Calculated properties

Crystal & Space group & System & Functional & Remark & Result \\
\hline
CaMo₂O₅ & P2₁/m & (100) in-plane biaxial strain of -1.5% & TM & - & density of states within about 0.4 eV of the Fermi energy 0.412 states/eV per atom \\
GaAl3As3Sb & Cm & - & TPSSh & - & calculated Eg 1.48 eV \\
Ge3Sb2SeTe5 & R3m & - & rVV10 & - & enthalpy of formation -0.11 eV/atom \\
CrSbF₆ & R3̄ & sheared by +4.5% between the [11̄00] and [0001] axes & HSE & doubtful: the k-points may have missed a band edge, or a crossing of bands & calculated Eg 4.33 eV \\
K5H4F & R-3m & - & GGA-PBEsol & without LO-TO splitting & top zone-centre optical mode 788 1/cm \\
LiBeAs & P63/mmc & - & WC & - & enthalpy of formation -0.01 eV/atom \\
ordered ZnS₀.₇₅Se₀.₂₅ & P4̄m2 & under an applied pressure of 4 GPa & r²SCAN & - & volume change -4.687 % \\
CdHg₂In₃Sb₃Se₃ & Cm & - & B3PW91 & - & calculated Eg 0.46 eV \\